First-principles data

| Formula | Space group | System | Functional | Remark | Result |
|---|---|---|---|---|---|
| monoclinic HfO2 | P21/c | interstitial Hf, in its lowest form at each charge | r2SCAN | the supercell may bias an open shell's anisotropy; not checked against measurements | ∂E^f/∂ε$_{biax}$, (001) plane, tensile ε > 0, q = +3, E$_{F}$ = VBM -214 meV/%; strain coefficient of the formation energy for uniaxial stress along [100], tension positive, charge state q = +3, E$_{F}$ = VBM -30 meV/% |
| corundum (Al$_{2}$O$_{3}$) | - | $\mathrm{W_{Al}}$, most stable configuration of each charge state | DD-r2SCAN | the supercell may bias an open shell's anisotropy; not checked against measurements | ∂E^f/∂ε$_{biax}$, (001) plane, tensile ε > 0, q = +1, E$_{F}$ = VBM -156 meV/%; minimum ∂E$_{form}$/∂ε over orientations, uniaxial tension along [100] with lateral relaxation, charge state +1, Fermi level at E$_{v}$ -66 meV/%; max. dE_f/dε over orientations (uniaxial stress ∥ [100], tensile ε > 0, q = +1, E$_{F}$ = E$_{VBM}$) -49 meV/% |
| beta-Si$_{3}$N$_{4}$ | - | $\mathrm{B_{Si}}$–$\mathrm{Si_{N}}$ center, most stable configuration of each charge state | r2SCAN | the supercell may bias an open shell's anisotropy; not checked against measurements | ∂E^f/∂ε$_{biax}$, (001) plane, tensile ε > 0, q = +1, E$_{F}$ = VBM -446 meV/%; minimum ∂E$_{form}$/∂ε over orientations, uniaxial tension along [100] with lateral relaxation, charge state +1, Fermi level at E$_{v}$ -146 meV/%; max. dE_f/dε over orientations (uniaxial stress ∥ [100], tensile ε > 0, q = +1, E$_{F}$ = E$_{VBM}$) -103 meV/% |